1. Cu1 La1 N2 Sr1 [Cmce]: r²SCAN average volume per atom 18 Å³ per atom